Calculated properties

Q: What does r2SCAN give for a Hf atom occupying a Ta lattice site (Hf_Ta) in TaRhAl2 in No. 123 (1 out of 8)?
A: The a-axis lattice constant is 2.930 Å, the unit-cell edge length c is 6.967 Å, the average of the 12 shortest interatomic distances from the doping site is 2.908 Å and the relative change in volume per atom is 0.766 %.

Q: What does SOGGA give for a sheet of CoC4N2H8O4 in C2/m (1 layer) (remark: doubtful: it includes the strain energy of another functional's geometry)?
A: The formation energy from the elements is -0.53 eV atom⁻¹.

Q: What does r2SCAN give for ScV2AlO6 in No. 146?
A: The maximum local spin moment is 1.676 Bohr magnetons.

Q: What does rev-vdW-DF2 give for a free-standing 2D crystal of ordered Hf0.4Zr0.6S1.4Se0.6 in No. 8 (1-layer)?
A: The IP is 6.25 eV.

Q: What does r2SCAN give for CrCoP in No. 62?
A: The electronic DOS in a window of about ±0.4 eV centered on the Fermi energy is 0.843 states/eV per atom, the spin polarization near E_F is 43.40 % and the maximum local spin moment is 2.288 Bohr magnetons.

Task: estimate the PET-OMat-S (machine-learned potential) result for I substituting for Te (site 1 of 6) in Sn3Ge5Se2Te6 in Cm (1 in 18).
Answer: substitution energy 0.14 eV

Q: What does HSE06 give for a Cd atom occupying a vanadium lattice site (Cd_V) in ilmenite-type CuVO3 in No. 148 (1 out of 8)?
A: The theoretical energy gap between occupied and unoccupied states is 0.839 eV, the net spin magnetic moment per cell is 3 Bohr magnetons and the maximum local spin moment is 0.715 Bohr magnetons.

Task: estimate the PBEsol result for Cs2RbAg3As2 in No. 166.
Answer: average ε_∞ 7.309 and n_∞ (orientational average) 2.704

Task: estimate the HSE06 result for Zn substituting for Al in Ni2Cu3Al3 in P-62m (1 in 9).
Answer: substitution energy 0.84 eV

Q: What does r2SCAN give for the (0001) Fe7Ni2 surface in No. 164 (slab thickness = 21.9 Å)?
A: The magnetic moment per atom is 2.40 μB per atom.

Task: estimate the r2SCAN result for the (010) YAlN2 surface in No. 33 (slab thickness = 3.5 Å).
Answer: conduction band minimum below the vacuum level 1.66 eV

Q: What does HSE03 give for Ti4CoAl3 in No. 8?
A: The electronic DOS in a window of about ±0.4 eV centered on the Fermi energy is 0.654 states/eV per atom.

Task: estimate the r2SCAN result for a Hf atom occupying a Ti lattice site (Hf_Ti) in Ti2GaC MAX phase in No. 194 (1 out of 16).
Answer: substitution energy 0.20 eV

Task: estimate the HSE06 result for the (11-20) Ga5NP3As surface in No. 160 (slab thickness = 5.6 Å).
Answer: conduction band minimum below the vacuum level 4.51 eV

Task: estimate the r2SCAN+rVV10 result for a neutral Ni monovacancy (V_Ni) (site 2 of 2) in MnNi6Zn in No. 123 (simulation box of 32 atoms).
Answer: electronic DOS in a window of about ±0.4 eV centered on the Fermi energy 0.744 states/eV per atom, spin polarization near E_F -45.16 %, net spin magnetic moment per cell 26.51 Bohr magnetons and maximum local spin moment 3.643 Bohr magnetons

Q: What does PBEsol give for the (101) Au2ZnAt4 surface in No. 121 (slab thickness = 5.7 Å)?
A: The conduction band minimum below the vacuum level is 3.05 eV.

Q: What does r2SCAN-L give for an Au atom occupying a Pd lattice site (Au_Pd) in Sc4PdNi3 in No. 166 (1 out of 4)?
A: The electronic DOS in a window of about ±0.4 eV centered on the Fermi energy is 0.702 states/eV per atom.

Task: estimate the WC result for the (11-20) ordered Mg0.25Cd0.5Hg0.25Te surface in No. 160 (slab thickness = 11.5 Å).
Answer: IP 5.27 eV

Task: estimate the PET-OMat-S (machine-learned potential) result for Nb2Ru3Al in No. 123.
Answer: compression modulus 220 GPa

Q: What does rVV10 give for a free-standing 2D crystal of ZrSn2S2Se4 in No. 12 (2-layer)?
A: The cleavage energy is 0.38 J/m2.

Task: estimate the PBEsol result for ordered Cs0.5Rb0.5Ag3Te2 in No. 12.
Answer: polycrystalline longitudinal sound velocity 2.019 km s⁻¹, S-wave velocity of the polycrystalline material 1.165 km s⁻¹ and θ_D^el 117.0 K

Task: estimate the SCAN result for Hf6CoZn2 in P-62m.
Answer: electronic DOS in a window of about ±0.4 eV centered on the Fermi energy 1.088 states/eV per atom

Q: What does r2SCAN give for a Li atom occupying an Ag lattice site (Li_Ag) in alpha′-Ag3In in No. 221 (1 out of 24) (remark: doubtful)?
A: The electronic DOS in a window of about ±0.4 eV centered on the Fermi energy is 0.308 states/eV per atom.

Task: estimate the PET-MAD-S 1.6 (machine-learned potential) result for the (010) ordered Cd0.2Hg0.8S surface in No. 8 (slab thickness = 6.2 Å).
Answer: surface energy 0.32 J/m2

Task: estimate the r2SCAN result for a Zr atom occupying an Al lattice site (Zr_Al) in WAlO4 in No. 12 (1 out of 6) (remark: doubtful: the cell's symmetry or starting geometry may have kept it from a lower structure).
Answer: net spin magnetic moment per cell 1 Bohr magnetons and maximum local spin moment 0.521 Bohr magnetons

Task: estimate the r2SCAN result for a free-standing 2D crystal of WTe2 in No. 187 (3-layer).
Answer: IP 4.79 eV

Q: What does BEEF-vdW give for a Sb atom occupying a Co lattice site (Sb_Co) in CoB2O4 in No. 15 (25% Sb doping) (remark: not the ground state; doubtful)?
A: The theoretical widest band gap in the vicinity of the Fermi level is 0.644 eV.

Q: What does LMBJ give for LiCu2TaSe4 in P-42m?
A: The electron effective mass is 1.13 m_0.

Q: What does mBEEF give for the (100) ScPdAg surface in No. 107 (slab thickness = 8.5 Å)?
A: The work function φ is 3.68 eV.

Task: estimate the HSE06 result for the (100) surface of BaMn2Bi2 in I4/mmm (6.8 Å film) (remark: not the ground state).
Answer: theoretical band gap 0.00 eV

Task: estimate the r2SCAN result for Sc2ZrCoCu2Al3 in No. 38.
Answer: electronic DOS in a window of about ±0.4 eV centered on the Fermi energy 0.789 states/eV per atom

Task: estimate the GW (G0W0 from HSE06) result for Na2CoSnO4 in P2/m.
Answer: theoretical widest band gap in the vicinity of the Fermi level 3.464 eV and theoretical energy gap between occupied and unoccupied states 3.464 eV